First-principles data

* ordered Mg0.25Zn0.75Se [No. 215], Ru(i) defect, an ordered alloy: DD-RSH-CAM closest ruthenium–selenium distance, charge state +2 2.68 Å, closest ruthenium–zinc distance, charge state +1 2.66 Å, closest ruthenium–zinc distance, charge state 0 2.58 Å